## LaIrGe2 (Cmcm)
r2SCAN meta-GGA results
shortest Ir–Ge bond length: 2.41 Å
shortest La–Ge bond length: 3.28 Å

## Pr4CuO7 (C2/m)
r2SCAN meta-GGA results
shortest Cu–O bond length: 1.91 Å
shortest Pr–O bond length: 2.27 Å

## Cr3 Ga1 Ta2 (R-3m)
r2SCAN meta-GGA results
d_NN(Cr–Cr): 2.41 Å
shortest Cr–Ga bond length: 2.50 Å
shortest Ta–Ga bond length: 2.84 Å

## Ba1 C2 Ru2 (Fddd)
r2SCAN meta-GGA results
shortest Ru–C bond length: 2.08 Å
shortest Ba–Ru bond length: 3.04 Å

## Pd1 Zn2 Zr3 (P4/mmm)
r2SCAN meta-GGA results
shortest Zr–Zn bond length: 2.88 Å
shortest Zr–Pd bond length: 2.89 Å

## Ag3 F6 I2 Sb1 (C2/m)
r2SCAN meta-GGA results
shortest Sb–F bond length: 1.90 Å
shortest Ag–I bond length: 2.71 Å

## B1 Se3 Sr1 (P21/c)
r2SCAN+rVV10 results
shortest B–Se bond length: 1.92 Å
shortest Sr–Se bond length: 3.16 Å

## Nb3 Ti13 (Amm2)
r2SCAN meta-GGA results
d_NN(Nb–Nb): 2.79 Å
shortest Ti–Nb bond length: 2.80 Å
d_NN(Ti–Ti): 2.82 Å

## Cs4 S4 V1 (P42/nmc)
r2SCAN+rVV10 results
shortest V–S bond length: 2.23 Å
shortest Cs–S bond length: 3.52 Å

## MgBrCl (C2/m)
r2SCAN+rVV10 results
shortest Mg–Cl bond length: 2.51 Å
shortest Mg–Br bond length: 2.66 Å

## C14H11GdN2O11 (P-1)
r2SCAN+rVV10 results
shortest H–O bond length: 0.97 Å
shortest H–C bond length: 1.08 Å
shortest C–O bond length: 1.22 Å
shortest N–C bond length: 1.33 Å
d_NN(C–C): 1.38 Å
shortest Gd–O bond length: 2.37 Å

## F6 Hg1 Na1 Rb1 (P312)
r2SCAN meta-GGA results
shortest Hg–F bond length: 2.08 Å
shortest Na–F bond length: 2.30 Å
shortest Rb–F bond length: 2.81 Å

## Ag1 Ba1 Mg2 Si1 (I4mm)
r2SCAN meta-GGA results
shortest Ag–Si bond length: 2.68 Å
shortest Mg–Si bond length: 2.77 Å
shortest Ba–Si bond length: 3.49 Å

## Ba1 Co1 Ga3 (Pm-3m)
r2SCAN meta-GGA results
shortest Co–Ga bond length: 2.34 Å
shortest Ba–Ga bond length: 3.31 Å

## Pt3 Sr5 (P4/ncc)
r2SCAN meta-GGA results
shortest Sr–Pt bond length: 3.08 Å

## Ge4 La2 Zn3 (Cmce)
r2SCAN meta-GGA results
shortest Zn–Ge bond length: 2.52 Å
shortest La–Ge bond length: 3.13 Å

## Ag2 Rb1 S4 Sb1 (I-42m)
r2SCAN+rVV10 results
shortest Sb–S bond length: 2.35 Å
shortest Ag–S bond length: 2.61 Å
shortest Rb–S bond length: 3.25 Å

## Br4 Gd4 Os1 (C2/c)
r2SCAN+rVV10 results
shortest Gd–Os bond length: 2.91 Å
shortest Gd–Br bond length: 2.96 Å

## Nb4PTe4 (Pbam)
r2SCAN+rVV10 results
d_NN(P–P): 2.42 Å
shortest Nb–P bond length: 2.54 Å
shortest Nb–Te bond length: 2.83 Å

## Ba2 Ga1 Sn3 (Pmm2)
r2SCAN meta-GGA results
shortest Ga–Sn bond length: 2.68 Å
d_NN(Sn–Sn): 2.87 Å
shortest Ba–Sn bond length: 3.66 Å

## Al1 Ta1 Zr2 (Pmmm)
r2SCAN meta-GGA results
shortest Zr–Al bond length: 2.96 Å
shortest Zr–Ta bond length: 2.99 Å

## Ga1 Hf1 Pd2 (Pmmn)
r2SCAN meta-GGA results
shortest Pd–Ga bond length: 2.69 Å
shortest Pd–Hf bond length: 2.76 Å

## F1 H5 Sr3 (Cmcm)
r2SCAN meta-GGA results
shortest Sr–H bond length: 2.34 Å
d_NN(H–H): 2.49 Å
shortest Sr–F bond length: 2.54 Å

## C10H5ClO3 (P-1)
r2SCAN+rVV10 results
shortest C–H bond length: 1.08 Å
shortest C–O bond length: 1.22 Å
d_NN(C–C): 1.36 Å
shortest C–Cl bond length: 1.74 Å